alpha-MoB2 in P6/mmm (+3% biaxial strain in the (11-20) plane) was studied in PBEsol+DMFT, where its highest long-lived on-site d-electron moment in the paramagnetic (PM) phase equals 0.172 μ_B, its max. instantaneous d moment equals 1.756 μ_B and its quasiparticle mass renormalisation equals 1.151. Rb2AsSnH in P21/m was studied in GW (G0W0@r2SCAN), where its calculated band-gap energy equals 1.50 eV. Within evGW@r2SCAN, Al2In3PSb4 in C2 (+1.5% equibiaxial strain in (001)) is found to have a calculated band-gap energy of 1.08 eV. Within LDA, wurtzite MgS in P63mc (started as wurtzite) (remark: doubtful: it includes the strain energy of another functional's geometry) is found to have a formation enthalpy of -1.52 eV atom⁻¹. Experimentally, MgS (Fm-3m) has a formation enthalpy of -347 kJ/mol (298 K). InLaH6 in R-3m was studied in r2SCAN, where its ρ equals 4.933 g/cm3, its average nearest-neighbour interatomic distance equals 1.982 Å, its lattice parameter a equals 4.671 Å, its c lattice constant equals 13.89 Å and its ⟨d_NN⟩ (In site, 6-fold coordination) equals 1.896 Å. YMg2PO6 in R3 was studied in rSCAN, where its V/N equals 10.2 Å³ per atom. Within PBEsol, MoTa6 in I4/mmm (-3% equibiaxial strain in (110)) is found to have a V/N of 16.8 Å³ per atom. Within HSE06, a nanosheet of bismuth tellurium chloride (remark: doubtful) is found to have an electron affinity χ of 3.99 eV. Within MS-PBEl, Mn2C in Pnnm (uniaxial strain ∥ [010]: +1.6%) (remark: doubtful) is found to have a V/N of 10.4 Å³ per atom. Mg4Sc6HfZr in I4/mmm (+2% biaxial strain in the (001) plane, other dimensions held) was studied in PBEsol, where its density of states N(E) averaged over approximately E_F ± 0.4 eV equals 1.153 states/eV per atom, its strain energy equals 6.913 meV atom⁻¹ and its average in-plane stress (σ_xx + σ_yy)/2 (tensile > 0) equals 2.384 GPa. Within LDA, NiPdScZn in F-43m is found to have a V/N of 13.9 Å³ per atom. Ge2SnSiP4 in I-4 was studied in r2SCAN, where its ρ equals 4.120 g/cm3, its average nearest-neighbour interatomic distance equals 2.370 Å, its lattice parameter a equals 6.250 Å, its c lattice constant equals 8.586 Å and its ⟨d_NN⟩ (Ge site, 4-fold coordination) equals 2.450 Å. CdHfO3 in R-3 (at 6 GPa) was studied in HSEsol, where its calculated band-gap energy equals 4.68 eV. Pt2HfS6 in P-31m was studied in rev-vdW-DF2, where its conduction-band effective mass equals 0.99 mₑ. Within r2SCAN+SOC, Pd5Cu3 in P4/mmm (+0.75% shear strain between [100] and [001]) is found to have a density of states N(E) averaged over approximately E_F ± 0.2 eV of 0.915 states/eV per atom. Within SevenNet-l3i5 (machine-learned potential), Pd2CoFe in P3m1 is found to have an elastic stiffness coefficient c11 of 287.7 GPa, an elastic stiffness coefficient c12 of 187.8 GPa, an elastic stiffness coefficient c13 of 80.86 GPa, an elastic stiffness coefficient c33 of 269.1 GPa and an elastic stiffness coefficient c44 of -39.50 GPa. aluminium antimonate in Cmcm was studied in HSE06, where its calculated minimum direct band gap equals 3.245 eV. Within MVS, CaSrS2O8 in R-3 (uniaxial strain ∥ [0001]: +1.6%) is found to have a calculated minimum direct band gap of 7.371 eV. Within r2SCAN, AgPdZrMg in F-43m (remark: without LO-TO splitting) is found to have a highest optical phonon frequency at Γ of 247 1/cm. In2CuAgS4 in P1 was studied in MACE-MPA-0 (machine-learned potential), where its K_0 equals 54 GPa. Y4AgLi3Se8 in P-3m1 was studied in AM05 (remark: doubtful: it includes the strain energy of another functional's geometry), where its formation enthalpy equals -1.62 eV atom⁻¹. TiZrMoSe6 in Cm was studied in rev-vdW-DF2, where its density of states N(E) averaged over approximately E_F ± 0.2 eV equals 0.583 states/eV per atom. Re2Se3Te in P3m1 was studied in rev-vdW-DF2, where its V/N equals 21.4 Å³ per atom. Within mBEEF, RuTiSr2O6 in P4/mmm (P4/mmm-ordered, unlike-pair fraction 33%) (remark: doubtful: it includes the strain energy of another functional's geometry) is found to have an energy relative to the Fm-3m ordering of 26.92 meV atom⁻¹.